DFT results

Compound & Symmetry & System & Method & Result \\
\hline
Rb5Nb4VO15 & Pma2 & - & r2SCAN+rVV10 & mass density 4.91 g/cm^3; energy relative to the most stable decomposition products 20 meV/atom; atomisation energy per atom 5.86 eV per atom \\
NaYPt2As2 & P63/mmc & no spin & r²SCAN & mass density 8.58 g/cm^3; atomisation energy per atom 4.66 eV per atom; density of states at the Fermi energy 0.49 per eV per atom \\
VRh3 & Pm-3m & - & r²SCAN & net magnetic moment μ 0.00 μ_B/atom \\
YH2Cl & Cmcm & - & G0W0@r2SCAN, before the exciton & theoretical fundamental gap from G0W0 without electron–hole interaction 4.21 eV \\